Calculated properties

With r2SCAN, we obtain for La3Au4Sn4 [Immm] a calculated band gap of 0.00 eV.